## Mg3HfTi2Ag6 (space group Cmmm), +2% [100] uniaxial strain
r2SCAN results
lattice parameter a: 4.435 angstrom
b: 13.01 angstrom
length of lattice vector c: 7.527 angstrom
crystal density: 7.607 g/cm3
average nearest-neighbor distance ⟨dNN⟩: 2.850 angstrom
d_min(Mg–first shell): 2.842 angstrom